First-principles data

compound & symmetry & system & method & result \\
\hline
monoclinic Sr3Ag3Zn8 & C2/m & aluminum substitutional on zinc (5-fold site), 1 in every 16 substituted & r2SCAN meta-GGA & lattice parameter a 14.29 Å; cell length b 9.409 Å; lattice parameter c 4.504 Å; average distance from the dopant site to its 5 nearest neighbors 2.679 Å; ΔV/V (per-atom volumes) 0.347 % \\
TaTi2Sn2Se10 & P3m1 & P substituting for Se (site 9 of 10), 1 in 30 & r²SCAN+D3(BJ) & lattice parameter a 3.642 Å; lattice parameter c 30.77 Å; average distance from the dopant site to its 3 nearest neighbors 2.562 Å; ΔV/V (per-atom volumes) -0.687 % \\
tetragonal BaCu2O2 & I41/amd & manganese substitutional on copper, 1 in every 12 substituted & HSE06 hybrid DFT & lattice parameter a 5.798 Å; lattice parameter c 10.02 Å; average distance from the dopant site to its 2 nearest neighbors 1.872 Å; ΔV/V (per-atom volumes) 1.288 % \\
trigonal TaWSe2Te2 & P3m1 & - & r²SCAN+rVV10 & lattice parameter a 3.492 Å; lattice parameter c 27.23 Å \\
rhombohedral Mg8LaSb6 & R-3 & bismuth substitutional on antimony, 1 in every 12 substituted & r2SCAN meta-GGA & lattice parameter a 8.101 Å; lattice parameter c 21.96 Å; average distance from the dopant site to its 7 nearest neighbors 3.064 Å; ΔV/V (per-atom volumes) 0.524 % \\
tetragonal Na2HgSnSe4 & I-4 & indium substitutional on mercury, 1 in every 4 substituted & r2SCAN meta-GGA & lattice parameter a 6.708 Å; lattice parameter c 11.13 Å; average distance from the dopant site to its 4 nearest neighbors 2.607 Å; ΔV/V (per-atom volumes) 1.415 % \\
NiPt & Pmc21 & Cu substituting for Ni (next to 6 Ni and 6 Pt), 1 in 12 & r2SCAN meta-GGA & lattice parameter a 3.777 Å; cell length b 7.938 Å; lattice parameter c 5.299 Å; average distance from the dopant site to its 12 nearest neighbors 2.632 Å; ΔV/V (per-atom volumes) 0.271 % \\
tetragonal LiCuAl2Se4 & I-42m & - & r2SCAN meta-GGA & lattice parameter a 5.516 Å; lattice parameter c 11.62 Å \\
bismuth selenobromide & - & arsenic substitutional on selenium in a sheet, 1 in every 12 substituted & r2SCAN meta-GGA & lattice parameter a 4.156 Å; vertical height h between the lowest and highest atoms 3.496 Å; average distance from the dopant site to its 3 nearest neighbors 2.810 Å; relative change in area per atom 0.061 % \\
cubic Cu3AsS4 & P-43m & lead substitutional on arsenic, 1 in every 4 substituted & r2SCAN meta-GGA & lattice parameter a 5.298 Å; average distance from the dopant site to its 4 nearest neighbors 2.577 Å; ΔV/V (per-atom volumes) 2.438 % \\
monoclinic Y2Ru3Ge5 & C2/c & indium substitutional on germanium (4-fold site), 1 in every 20 substituted & r2SCAN meta-GGA & lattice parameter a 13.74 Å; cell length b 9.803 Å; lattice parameter c 5.804 Å; average distance from the dopant site to its 4 nearest neighbors 2.670 Å; ΔV/V (per-atom volumes) 1.055 % \\
tetragonal BaYIn2 & P4/mmm & - & r2SCAN meta-GGA & lattice parameter a 3.982 Å; lattice parameter c 8.079 Å \\